Formula & Case & Theory & Remark & E$_{a}$ (relative to the adsorbed state) [eV] & Saddle-point energy relative to the separated reactants [eV] & Activation energy of the reverse reaction starting from the adsorbed products [eV] & Overall energy barrier including desorption (largest rise from any state to a later one) [eV] \\
\hline
Ge(100)-(2×1):SH,H with one SH and one H per dimer and the SH groups aligned along one side of the row & reaction S-H* + InMe3 → S-InMe2* + CH4 (first ligand exchange), 1.28 nm² supercell & r2SCAN+rVV10 & this method missed its lab check on barriers & 0.60 & -0.15 & 2.18 & 0.60 \\